* potassium indium sulfide KInS₂ (space group R-3m, no. 166), neutral Oᵢ, 28-atom supercell, referenced to the pure elements: DFT (r2SCAN) formation energy -0.93 eV
* Cu₂WP₂Cl₂, neutral V_{P} in a sheet, 28-atom supercell, referenced to the pure elements: PET-OMat-S (machine-learned potential) (remark: doubtful: it relaxed to a cell whose proportions differ from the given one's by over 8%) formation energy 1.61 eV
* ReO3-type tungsten trioxide, neutral V_{O}, O-rich case, periodic cell with 32 atoms: DFT (PBE) formation energy 3.33 eV
* vacancy-ordered double perovskite rubidium hexabromoplatinate (space group Fm-3m, no. 225), neutral V_{Pt}, 36-atom supercell, referenced to the pure elements: DFT (PBE) formation energy 5.29 eV
* TiAg intermetallic (space group P4/nmm, no. 129), neutral Tiᵢ, Ag-rich case, periodic cell with 32 atoms: DFT (r2SCAN) (remark: doubtful: it includes the strain energy of another functional's geometry) formation energy 5.24 eV
* yttrium scandium nitride Y₂Sc₃N₅ (space group R-3m, no. 166), neutral V_{Y}, 30-atom supercell, referenced to the pure elements: PET-OMat-S (machine-learned potential) formation energy 8.08 eV
* calcium lanthanum silicide Ca₃LaSi₈ (space group P-4m2, no. 115), neutral Oᵢ, 24-atom supercell, referenced to the pure elements: MACE-MPA-0 (machine-learned potential) formation energy -3.69 eV
* strontium diazenide (SrN₂) (space group I4/mmm, no. 139), neutral V_{Sr}, N-rich case, periodic cell with 24 atoms: DFT (PBEsol) (remark: doubtful: it includes the strain energy of another functional's geometry) formation energy 0.94 eV